Calculated properties

| Crystal | Symmetry | System | Theory | Remark | Result |
|---|---|---|---|---|---|
| InP | F4̄3m | ordered Mn-for-In substitution (1 per 8 In sites), neutral In7MnP8 cell of symmetry F-43m, in tension along [111], other stresses relaxed | DFT (r2SCAN) | on a k-mesh that may miss the band edges | calculated band gap (from the highest filled to the lowest empty level, so zero if the guest adds carriers, at 12.5% tensile strain) 0.00 eV; calculated band gap (from the highest filled to the lowest empty level, so zero if the guest adds carriers, at 15% tensile strain) 0.00 eV; calculated band gap (from the highest filled to the lowest empty level, so zero if the guest adds carriers, at 17.5% tensile strain) 0.00 eV; calculated band gap (from the highest filled to the lowest empty level, so zero if the guest adds carriers, at 20% tensile strain) 0.00 eV; calculated band gap (from the highest filled to the lowest empty level, so zero if the guest adds carriers, at 22.5% tensile strain) 0.00 eV |
| Sb2Te3 | R-3m | tetradymite structure, in shear on (0001) along [1-100], other stresses relaxed | r2SCAN+rVV10 | on a k-mesh that may miss the band edges | calculated band gap (at 0% shear strain) 0.28 eV; calculated band gap (at 1.4% shear strain) 0.28 eV; calculated band gap (at 3.5% shear strain) 0.29 eV; calculated band gap (at 4.4% shear strain) 0.30 eV; calculated band gap (at 5.2% shear strain) 0.30 eV; calculated band gap (at 6.1% shear strain) 0.31 eV |